Calculated properties

Crystal & Space group & System & Theory & Remark & Result \\
\hline
CaIn$_2$N$_4$Sn & Pmn2$_1$, no. 31 & gap: HSE06, wavelength: 193, period: 100, width: 30, height: 150 & Meep, on r2SCAN with the gap of HSE06 & - & wire-grid extinction ratio at 193 nm 46.7 dB; wire-grid transmittance at 193 nm 27 % \\
CaGeN$_3$NaSr & C2/c, no. 15 & - & Meep, on r2SCAN with the gap of HSE06 & - & wire-grid extinction ratio at 193 nm 37.6 dB; wire-grid transmittance at 193 nm 25 % \\
InN & Pnma, no. 62 & - & Meep, on r2SCAN with the gap of HSE06 & - & wire-grid extinction ratio at 193 nm 34.8 dB; wire-grid transmittance at 193 nm 29 % \\
Fe2Co & I4/mmm & - & Meep, on r2SCAN & - & wire-grid extinction ratio at 193 nm 7.3 dB; wire-grid transmittance at 193 nm 21 % \\
B$_4$Ni$_4$Ta$_3$W & Pm, no. 6 & gap: HSE06, wavelength: 193, period: 100, width: 30, height: 150 & Meep, on r2SCAN & - & wire-grid extinction ratio at 193 nm 25.4 dB; wire-grid transmittance at 193 nm 30 % \\
Ba$_5$FH$_{12}$KORu$_2$ & P4/m, no. 83 & - & Meep, on r2SCAN with the gap of HSE06 & - & wire-grid extinction ratio at 193 nm 39.8 dB; wire-grid transmittance at 193 nm 28 % \\
O$_{17}$Sb$_8$Zn$_3$Zr & P1, no. 1 & - & Meep, on r2SCAN+rVV10 with the gap of HSE06 & - & wire-grid extinction ratio at 193 nm 41.3 dB; wire-grid transmittance at 193 nm 28 % \\
CuNbO$_3$ & R3c, no. 161 & gap: HSE06, wavelength: 193, period: 100, width: 30, height: 150 & an index that was given by hand & with an index that was given by hand & wire-grid extinction ratio at 193 nm 62.0 dB; wire-grid transmittance at 193 nm 28 %; film's refractive index n at 193 nm 2.22; film's extinction coefficient k at 193 nm 1.17 \\
GaVO4 & P2/c & gap: HSE06, wavelength: 193, period: 100, width: 30, height: 150 & Meep, on r2SCAN with the gap of HSE06 & - & wire-grid extinction ratio at 193 nm 51.9 dB; wire-grid transmittance at 193 nm 28 % \\
Cl$_2$Li$_2$Se$_2$Sn & R$\bar{3}$m, no. 166 & gap: G0W0, wavelength: 193, period: 100, width: 30, height: 150 & Meep, on r2SCAN with the gap of G0W0@r2SCAN & - & wire-grid extinction ratio at 193 nm 26.6 dB; wire-grid transmittance at 193 nm 28 % \\
FeOF & Pmn21 & - & Meep, on r2SCAN with the gap of HSE06 & - & wire-grid extinction ratio at 193 nm 25.0 dB; wire-grid transmittance at 193 nm 28 % \\
CaHfGe2S6 & R3 & - & Meep, on r2SCAN with the gap of HSE06 & - & wire-grid extinction ratio at 193 nm 37.3 dB; wire-grid transmittance at 193 nm 21 % \\
Ag2NbSbO6 & R-3 & - & Meep, on r2SCAN with the gap of HSE06 & - & wire-grid extinction ratio at 193 nm 37.6 dB; wire-grid transmittance at 193 nm 24 % \\
manganocolumbite (MnNb$_2$O$_6$) & - & gap: HSE06, wavelength: 193, period: 100, width: 30, height: 150 & Meep, on r2SCAN+U with the gap of HSE06 & - & wire-grid extinction ratio at 193 nm 37.3 dB; wire-grid transmittance at 193 nm 22 % \\
BiLa$_3$O$_{10}$Pd$_4$ & Pm, no. 6 & gap: G0W0, wavelength: 193, period: 100, width: 30, height: 150 & Meep, on r2SCAN with the gap of G0W0@r2SCAN & - & wire-grid extinction ratio at 193 nm 38.8 dB; wire-grid transmittance at 193 nm 25 % \\
Ca$_5$CuO$_6$ & C2/m, no. 12 & - & Meep, on r2SCAN+U with the gap of HSE06 & - & wire-grid extinction ratio at 193 nm 4.5 dB; wire-grid transmittance at 193 nm 74 % \\
BiZn4Sb7O16 & Pm & - & Meep, on r2SCAN+rVV10 with the gap of HSE06 & - & wire-grid extinction ratio at 193 nm 33.3 dB; wire-grid transmittance at 193 nm 29 % \\
BaSrC4 & Cmmm & - & Meep, on r2SCAN with the gap of HSE06 & - & wire-grid extinction ratio at 193 nm 14.1 dB; wire-grid transmittance at 193 nm 46 % \\
NNd & R3m, no. 160 & - & Meep, on r2SCAN with the gap of HSE06 & - & wire-grid extinction ratio at 193 nm 37.7 dB; wire-grid transmittance at 193 nm 21 % \\
Ba$_4$FN$_8$RbZr$_4$ & I4/mmm, no. 139 & - & Meep, on r2SCAN with the gap of HSE06 & - & wire-grid extinction ratio at 193 nm 43.8 dB; wire-grid transmittance at 193 nm 27 % \\
dreyerite (BiO$_4$V) & - & gap: HSE06, wavelength: 193, period: 100, width: 30, height: 150 & Meep, on r2SCAN with the gap of HSE06 & - & wire-grid extinction ratio at 193 nm 40.4 dB; wire-grid transmittance at 193 nm 19 % \\
FeNi$_2$S$_2$ & C2, no. 5 & gap: HSE06, wavelength: 193, period: 100, width: 30, height: 150 & Meep, on r2SCAN & - & wire-grid extinction ratio at 193 nm 31.3 dB; wire-grid transmittance at 193 nm 27 % \\
B$_2$CoRu & Cmcm, no. 63 & - & Meep, on r2SCAN & - & wire-grid extinction ratio at 193 nm 27.4 dB; wire-grid transmittance at 193 nm 28 % \\
CoRu & Pmma, no. 51 & gap: HSE06, wavelength: 193, period: 100, width: 30, height: 150 & an index that was given by hand & with an index that was given by hand & wire-grid extinction ratio at 193 nm 30.1 dB; wire-grid transmittance at 193 nm 27 %; film's refractive index n at 193 nm 2.04; film's extinction coefficient k at 193 nm 1.47 \\
BiDy2PrCs4SeS7 & R3m, rhombohedral & - & Meep, on r2SCAN with the gap of HSE06 & - & wire-grid extinction ratio at 193 nm 46.0 dB; wire-grid transmittance at 193 nm 28 % \\
N$_4$SnTiZn$_2$ & Pmn2$_1$, no. 31 & - & Meep, on r2SCAN+rVV10 with the gap of HSE06 & - & wire-grid extinction ratio at 193 nm 30.0 dB; wire-grid transmittance at 193 nm 27 % \\
TiTa2B3 & Cmcm & - & Meep, on r2SCAN+D4 & - & wire-grid extinction ratio at 193 nm 24.9 dB; wire-grid transmittance at 193 nm 30 % \\
GaI$_2$MgTe & R3m, no. 160 & gap: HSE06, wavelength: 193, period: 100, width: 30, height: 150 & Meep, on r2SCAN+rVV10 with the gap of HSE06 & - & wire-grid extinction ratio at 193 nm 31.1 dB; wire-grid transmittance at 193 nm 26 % \\
kagome-staircase Ni$_3$O$_8$V$_2$ & - & - & Meep, on r2SCAN+U with the gap of HSE06 & - & wire-grid extinction ratio at 193 nm 38.2 dB; wire-grid transmittance at 193 nm 26 % \\
Ge$_3$LiN$_4$ & Pbca, no. 61 & - & Meep, on r2SCAN+rVV10 with the gap of HSE06 & - & wire-grid extinction ratio at 193 nm 34.5 dB; wire-grid transmittance at 193 nm 21 % \\
CaDyN$_2$O$_4$TaTi & Pc, no. 7 & - & Meep, on r2SCAN with the gap of HSE06 & - & wire-grid extinction ratio at 193 nm 46.9 dB; wire-grid transmittance at 193 nm 27 % \\
Pt4SeS3 & P-4m2 & - & Meep, on r2SCAN with the gap of HSE06 & - & wire-grid extinction ratio at 193 nm 36.6 dB; wire-grid transmittance at 193 nm 26 % \\